Calculated properties

| Formula | Case | Functional | Remark | Result |
|---|---|---|---|---|
| clean Ru(0001) | band of the W-C stretch of C bonded to O and W (mixed with the skeletal bend at C bonded to O and Ru; 2 modes per cell) at the reacting site after the step W(CO)5* → W(CO)4* + CO* (earlier: W(CO)6 dissociates at its bond to CO), A_cell = 1.0 nm² | rev-vdW-DF2 | not checked against measurements; the product may have lower forms | infrared intensity (per cell, field normal to the surface) 6.0 km/mol |
| GaAs(110) (bare) | band of the antisymmetric deformation of CH3 bonded to Si (mixed with the antisymmetric deformation of CH3 bonded to N; umbrella of CH3 bonded to N; 7 modes per cell) at the reacting site after the step SiMe3(NMe2) → SiMe3* + NMe2*, A_cell = 1.4 nm² | rev-vdW-DF2 | not checked against measurements; the product may have lower forms | infrared intensity (per cell, field normal to the surface) 5.8 km/mol |
| low-cristobalite SiO2(101) (single-silanol coverage: 4.9 nm⁻²) | band of the bend of OH bonded to Si (mixed with the Si-O stretch of OH bonded to Si; the lower in wavenumber of 2 such; 3 modes per cell) at the reacting site after the step O-H* + Hf(OiPr)4 → O-Hf(OiPr)3* + iPrOH, A_cell = 1.6 nm² | DFT-PBEsol | not checked against measurements; another conformer than in r2SCAN+rVV10; the product may have lower forms | infrared intensity (per cell, field normal to the surface) 64 km/mol |
| Ir(111), with a quarter layer of O in fcc hollows (2×2) | band of the skeletal bend at CH bonded to two C and Ir (the 2nd highest in wavenumber of 4 such; one mode per cell) at the reacting site after the step RuCp2 → Ru(C5H5)* + C5H5*, 1.0 nm² cell | rev-vdW-DF2 | not checked against measurements; the product may have lower forms | infrared intensity (per cell, field normal to the surface) 0.1 km/mol |
| amorphous InGaZnO4 with 6.9 OH per nm² | band of the bend of OH bonded to Ga and In (the 2nd highest in wavenumber of 3 such; one mode per cell) at the reacting site before the step O-H* + O-SiH2(NEt2)* → (O)2SiH2* + HNEt2 (earlier: SiH2(NEt2)2 binds at O-H and loses NEt2 as HNEt2), 1.2 nm² cell | DFT-PBEsol | not checked against measurements; one small patch, and a learned potential made the glass; rough, from few k-points | infrared intensity (per cell, summed over both in-plane directions) 83 km/mol |
| clean Mo(110) | band of the antisymmetric C-H stretch of CH2 bonded to C and three Mo (one mode per cell) at the reacting site before the step Et* → CH2=CH2* + H* (earlier: Et is adsorbed alone), A_cell = 1.1 nm² | DFT-PBEsol | not checked against measurements | infrared intensity (per cell, field normal to the surface) 0.0 km/mol |
| surface-hydroxylated α-Al2O3(0001) with bridge-bonded OH at an areal density of 15.3 nm⁻² | band of the Al-O stretch of OH bonded to two Al (3 modes per cell) at the reacting site after the step O-H* + HfBr4 → O-HfBr3* + HBr, A_cell = 1.4 nm² | r2SCAN+rVV10 | not checked against measurements; the product may have lower forms; less sure, as it couples to atoms that were held | infrared intensity (per cell, field normal to the surface) 13 km/mol |
| β-Si3N4(0001) (NH2: 6.0 nm⁻², NH: 6.0 nm⁻²) | band of the symmetric N-H stretch of NH2 bonded to Hf (the lower in wavenumber of 2 such; one mode per cell) at the reacting site before the step N-HfCl(NH2)2* + NH3 → N-Hf(NH2)3* + HCl (earlier: HfCl4 binds at N-H and loses Cl as HCl, then NH3 replaces the grafted group's Cl with NH2, releasing HCl (twice)), A_cell = 1.5 nm² | DFT-PBEsol | not checked against measurements | infrared intensity (per cell, field normal to the surface) 0.2 km/mol |
| clean (-111) surface of HfO2 in the monoclinic phase | band of the antisymmetric N-C stretch of CH3 bonded to N (mixed with the rock of CH3 bonded to N; the higher in wavenumber of 2 such; one mode per cell) at the reacting site after the step SiMe2(NMe2)2 → SiMe2(NMe2)* + NMe2*, A_cell = 1.3 nm² | rev-vdW-DF2 | not checked against measurements; the product may have lower forms | infrared intensity (per cell, field normal to the surface) 0.2 km/mol |
| Si0.5Ge0.5(100), with OH on each dimer's Si and H on its Ge, on alternate sides of the row | band of the Si-O stretch of OH bonded to Si (mixed with the motion of the slab's own bonds; bend of OH bonded to Si; 2 modes per cell) at the reacting site after the step O-H* + HfCl4 → O-HfCl3* + HCl, 1.2 nm² cell | rev-vdW-DF2 | not checked against measurements; one random arrangement of the alloy; the product may have lower forms | infrared intensity (per cell, field normal to the surface) 0.1 km/mol |
| AlN(10-10) passivated with one NH2 group on every outermost Al and one H atom on every outermost N | band of the N-H stretch of weakly hydrogen-bonded NH bonded to Al and Hf (one mode per cell) at the reacting site after the step N-H* + Hf(NMe2)4 → N-Hf(NMe2)3* + HNMe2, A_cell = 0.9 nm² | r2SCAN+rVV10 | not checked against measurements; noisy force constants; the product may have lower forms | infrared intensity (per cell, field normal to the surface) 0.8 km/mol |
| H–Ge(111) (one Ge–H bond per surface Ge) | band of the rock of CH3 bonded to N (the 2nd highest in wavenumber of 3 such; 3 modes per cell) at the reacting site after the step Ge-H* + Hf(NMe2)4 → Ge-Hf(NMe2)3* + HNMe2, A_cell = 1.2 nm² | DFT-PBEsol | not checked against measurements; the product may have lower forms | infrared intensity (per cell, field normal to the surface) 3.6 km/mol |